Crystal, Case, Functional, Remark, Result
elementary step Si2Cl6* → 2 SiCl3* on a Mo3Si(110) slab with Si termination and 3.0 PF3/nm² precoverage, supercell area of 1.35 nm², harmonic transition-state theory on r²SCAN+rVV10//rev-vdW-DF2, "the same calculation in rev-vdW-DF2 missed its lab check on clean surfaces' barriers; the layer rearranges into a higher form than its reference, and a lower one may exist; only an estimate, as no saddle converged; may be too fast, as any rise to the separated fragments isn't counted", log10 of the forward rate constant in s⁻¹ (200 °C) 2.2; log10 of the forward rate constant in s⁻¹ (300 °C) 4.0; log10 of the forward rate constant in s⁻¹ (400 °C) 5.2
interstitial H near the interfaces of ZrO2 over SiO2 on Si(001), "0.7 Å into the amorphous SiO2 from interface 2, the first interface of SiO2 with ZrO2, bonded to 1 O at charge +1, bonded to 1 Zr at charge -1, Fermi level at the VBM of Si, against H2 molecules", r2SCAN, one site in one model; not checked against measurements, formation energy (charge +1) -0.16 eV
interstitial H in amorphous Sn-Zn-O with an Sn/Zn atomic ratio of 1/1, "155-atom supercell, sample 6", HSE06, "a learned potential made the glass; the activation energy is too high, to judge by measurements on In-Ga-Zn oxides", long-range migration barrier from the deepest site (charge +1) 1.23 eV
Si(111) surface with all other sites capped by H, "band of the Si-Si stretch of SiH2 bonded to two Si (mixed with the Si-Si stretch of SiH3 bonded to Si; one mode per cell) at the reacting site after the step Si2H6(g) → Si2H5* + H* (at two neighbouring top atoms (bare Si and bare Si)), 1.2 nm² surface cell", PBEsol, the product may have lower forms, mean length of the stretching bonds 2.350 Å